First-principles data

- orthorhombic PtSi (Pnma), r2SCAN structure, axes b < a < c: GGA-PBEsol (remark: the lattice has imaginary phonons at 295 K in one or more functionals) ballistic conductance per area (across the (111) plane) 0.450 ×10¹⁵ S/m²
- NaBa2O (#67), r2SCAN-relaxed structure, a < c < b: r²SCAN+SOC (remark: without dispersion, so weakly bound layers or chains may lie too far apart) ballistic conductance per area (across the (001) plane) 0.142 ×10¹⁵ S/m², ballistic conductance per area (across the (100) plane) 0.176 ×10¹⁵ S/m², ballistic conductance per area (across the (010) plane) 0.196 ×10¹⁵ S/m², ballistic conductance per area (across the (110) plane) 0.190 ×10¹⁵ S/m², ballistic conductance per area (across the (101) plane) 0.177 ×10¹⁵ S/m², ballistic conductance per area (across the (011) plane) 0.176 ×10¹⁵ S/m²